Computed values

r2SCAN gives ZnGeO3 [Cm] (remark: doubtful: the gap is so narrow that the bands may be crossed or inverted) a theoretical smallest direct gap of 0.156 eV. PBE gives MgCdZn2O4 [Cm] (+1% biaxial strain in the (001) plane) a V/N of 13 Å³/atom. PBE+D3(BJ) gives hexagonal SbNbBi2I2 [#187] a V/N of 28 Å³/atom. PBEsol predicts that Ge2HfSiN4O2 [P1] (+2% uniaxial strain along [010]) has a hole conductivity effective mass (directional harmonic mean) of 2.935 m_e. MACE-MPA-0 (machine-learned potential) gives GeSiCSn [P3m1] (-2% biaxial strain in the (0001) plane) a V/N of 18 Å³/atom. PBEsol gives YNi2P2 [I4/mmm] a (ρλ)_c of 12.98 10⁻¹⁶ Ω m². AM05 gives Mg3AsBi [Cmme] (remark: doubtful: it relaxed to a cell whose proportions differ from the given one's by over 8%) a mean density of states in a window of roughly ±0.2 eV centred on E_F of 0.248 states/eV per atom. LDA predicts that tetragonal PbSnF2Br2 [#99] has a heat of formation of -1.8 eV/atom. SevenNet-l3i5 (machine-learned potential) predicts that rhombohedral PbSnCS [#160] (remark: doubtful: it includes the strain energy of another functional's geometry) has a heat of formation of 0.5 eV/atom. vdW-DF-cx predicts that monoclinic SnGeO3 [#12] (under biaxial strain of +0.75% in the (001) plane) has an average electron effective mass of 0.46 m_e. rev-vdW-DF2 gives trigonal Ga8N5P3 [#156] a V/N of 17 Å³/atom. PBEsol gives Sc2Pd3Al3 [P-4m2] (+2.25% biaxial strain in the (001) plane) a length of lattice vector a of 4.002 Å, a lattice constant c of 8.179 Å, a calculated density of 6.212 g/cm³, a mean NN distance of 2.825 Å, a d_min(Sc–first shell) of 2.821 Å and a distance from Sc to its farthest first-shell neighbor of 2.902 Å.